When CaSr₂BaSb₂O (space group I4mm, No. 107) is calculated with r2SCAN and r2SCAN+rVV10, the largest linear electro-optic coefficient is 3.26 pm/V, the largest EO figure of merit n³r is 63.6 pm/V and the highest n³r normalized by the relative permittivity in the field direction is 4.53 pm/V.